Simulation summary

Crystal, Space group, Theory, Result
Rb2Sc2USe6, C2/m, r²SCAN+rVV10, m_e* along a 6.7 m0; electron effective mass m_e* along the b direction 17 m0
Ba4Tc3O10, I4/mmm, r2SCAN, m_n* parallel to the (001) plane 0.28 m0; electron mass parallel to the c-axis 23 m0
monoclinic As1 In3 S3, "Cm, No. 8", r²SCAN+rVV10, electron effective mass m_e* along the b direction 0.12 m0; effective electron mass at 2° to the ab-plane normal 0.15 m0; electron effective mass along a direction 2° from [100] 0.21 m0
Tl4Mo5O17, P-1, r2SCAN, electron mass 11° off the [01−1] direction 7.7 m0; electron effective mass at 12° from the normal to the bc plane 16 m0
monoclinic Mg2 Nb2 O8 Sn1, "C2/c, No. 15", r2SCAN, electron effective mass m_e* along the b direction 12 m0; electron mass 21° off the [10−1] direction 14 m0; effective electron mass at 35° to the ab-plane normal 31 m0
rhombohedral Ag1 Br3, "R-3m, No. 166", r²SCAN+rVV10, m_n* parallel to the (001) plane 0.74 m0; electron mass parallel to the c-axis 0.13 m0
Na2SiO3, Cmc21, r2SCAN, electron effective mass m_e* along the b direction 0.47 m0; electron mass parallel to the c-axis 0.49 m0; m_e* along a 0.49 m0
BaPtS6, P-1, r²SCAN+rVV10, electron mass 7° off the [101] direction 0.49 m0; electron effective mass at 20° from the normal to the ac plane 1.7 m0; electron mass 15° off the [1−1−1] direction 2.5 m0
monoclinic Cu1 O2 Rb3, "P21/c, No. 14", r2SCAN, electron effective mass at 13° from the normal to the bc plane 0.66 m0; electron effective mass m_e* along the b direction 0.72 m0; m_e* (13° from [001]) 0.97 m0
monoclinic Ba6 S2 Se3 Te1, "C2/m, No. 12", r²SCAN+rVV10, electron effective mass at 3° from the normal to the bc plane 0.45 m0; m_e* perpendicular to that axis 0.41 m0
rhombohedral Ba9 O24 Sc2 Si6, "R-3, No. 148", r2SCAN, m_n* parallel to the (001) plane 2.7 m0; electron mass parallel to the c-axis 3.6 m0
FrNpTe2, P63/mmc, r²SCAN+rVV10, m_n* parallel to the (001) plane 0.38 m0; electron mass parallel to the c-axis 0.64 m0
monoclinic Br5 Ga1 U1, "C2/c, No. 15", r²SCAN+U, electron effective mass at 19° from the normal to the bc plane 32 m0
rhombohedral In4 S8 Sn1, "R3m, No. 160", r2SCAN, m_n* parallel to the (001) plane 0.16 m0; electron mass parallel to the c-axis 0.20 m0
orthorhombic Bi1 O8 Sc2 Ta1, "Cmmm, No. 65", r2SCAN, m_e* along a 0.33 m0; electron mass parallel to the c-axis 0.34 m0; electron effective mass m_e* along the b direction 1.7 m0
NiSe2O5, C2/c, r²SCAN+U+rVV10, electron effective mass at 3° from the normal to the bc plane 0.89 m0; electron effective mass m_e* along the b direction 1.8 m0; m_e* (3° from [001]) 3.1 m0
monoclinic Li3 O6 Sb1 Zn2, "C2/m, No. 12", r2SCAN, effective electron mass at 5° to the ab-plane normal 0.51 m0; m_e* perpendicular to that axis 0.41 m0
triclinic C20H20N4, "P-1, No. 2", r²SCAN+rVV10, m_e* at 5° from b 4.6 m0; m_e* (16° from [001]) 14 m0; electron effective mass at 5° from the normal to the bc plane 26 m0
tetragonal Co1 Cr1 Ga1 O4, "P4122, No. 91", r²SCAN+U, m_n* parallel to the (001) plane 1.2 m0; electron mass parallel to the c-axis 6.0 m0
orthorhombic K4 Se8 Sn3, "Ccce, No. 68", r²SCAN+rVV10, electron effective mass m_e* along the b direction 0.34 m0; m_e* along a 0.70 m0; electron mass parallel to the c-axis 0.74 m0
orthorhombic Fr2 S2 Zn1, "Ibam, No. 72", r²SCAN+rVV10, electron mass parallel to the c-axis 0.24 m0; m_e* along a 0.24 m0; electron effective mass m_e* along the b direction 0.25 m0
Cs3Sr2SnBr9, P-3m1, r²SCAN+rVV10, m_n* parallel to the (001) plane 0.52 m0; electron mass parallel to the c-axis 2.1 m0
TlCuZrSe3, Cmcm, r2SCAN, m_e* along a 0.27 m0; electron mass parallel to the c-axis 2.4 m0; electron effective mass m_e* along the b direction 4.4 m0
monoclinic Au2 Ga2 S3 Se1, "C2, No. 5", r2SCAN, effective electron mass at 14° to the ab-plane normal 0.15 m0; electron effective mass m_e* along the b direction 0.27 m0; electron effective mass along a direction 14° from [100] 0.45 m0